Calculated properties

With HSE06 on r2SCAN geometries, we obtain for a Zn atom (bonded to 4 O; 2.48 Å from the defect) at interstitial H (charge -1; as a hydroxyl; nearest metals Zn at 2.4 Å, Zn at 2.5 Å, In at 2.7 Å, In at 2.8 Å and Ga at 3.2 Å) in melt-quenched amorphous InGaZnO4 (quench rate 270 K/ps) (remark: such values missed their lab check; a learned potential made the glass; metals trap two of the electrons, and in HSE06 such forms are almost never as stable as charge +1) a ⁶⁷Zn quadrupolar coupling constant C_Q of -31.0 MHz.

Calculations on a Zn atom (bonded to 4 O at 1.94 to 2.07 Å) in amorphous GaZnO_x (Ga/Zn = 1/5) (defect-free, melt-quenched sample 1) with r²SCAN (remark: such values missed their lab check; a learned potential made the glass) yield a ⁶⁷Zn quadrupolar coupling constant C_Q of -16.5 MHz and an electric field gradient asymmetry parameter of 0.76.

Calculations on a Zn atom (bonded to 4 O at 1.95 to 2.02 Å) in amorphous phase of In-Ga-Zn-O with 1:3:2 cation stoichiometry (defect-free, melt-quenched sample 1) with r²SCAN (remark: such values missed their lab check; a learned potential made the glass) yield a ⁶⁷Zn quadrupolar coupling constant C_Q of 23.6 MHz and an electric field gradient asymmetry parameter of 0.33.

With r²SCAN, we obtain for a Zn atom (neighbours O at 1.82, 1.89 and 1.97 Å; nearest metal Ga at 2.81 Å; 2.3 Å from the defect) at an O vacancy (charge +2; the missing O was bonded to 4 Zn; nearest metals Zn at 2.2 Å, Zn at 2.3 Å, Zn at 2.5 Å, Zn at 2.6 Å and Zn at 2.7 Å) in amorphous phase of In-Ga-Zn-O with 1:3:6 cation stoichiometry (remark: such values missed their lab check; a learned potential made the glass) a ⁶⁷Zn quadrupolar coupling constant C_Q of 51.8 MHz and an electric field gradient asymmetry parameter of 0.60.